[r²SCAN] glassy Fe0.69B0.31 (remark: a learned potential made the glass): harmonic heat capacity at 100 K = 0.225 J g⁻¹ K⁻¹, harmonic heat capacity at 150 K = 0.334 J g⁻¹ K⁻¹, harmonic heat capacity at 200 K = 0.407 J g⁻¹ K⁻¹, harmonic heat capacity at 250 K = 0.455 J g⁻¹ K⁻¹, harmonic heat capacity at 300 K = 0.488 J g⁻¹ K⁻¹, harmonic heat capacity at 400 K = 0.528 J g⁻¹ K⁻¹
[r2SCAN+rVV10] amorphous Sn39Zn39Ga22 oxide (remark: a learned potential made the glass; this method failed its lab check; its conductivities tend to be low): Allen–Feldman thermal conductivity κ_AF at 300 K = 0.840 W/m·K, thermal diffusivity κ/(ρc) at 300 K = 0.321 mm²/s
[r2SCAN+rVV10] aluminum hafnium silicon oxynitride glass (Hf/(Al+Hf+Si) = 0.26, Si/(Al+Hf+Si) = 0.15, N/(N+O) = 0.32) (remark: a learned potential made the glass): electronic dielectric constant ε_el = 3.81, ε_s = 11.9
[r2SCAN+rVV10] Si0.69Zr0.16Al0.15O1.93 glass (remark: a learned potential made the glass; this method failed its lab check; its conductivities tend to be low): Allen–Feldman thermal conductivity κ_AF at 300 K = 0.862 W/m·K, thermal diffusivity κ/(ρc) at 300 K = 0.459 mm²/s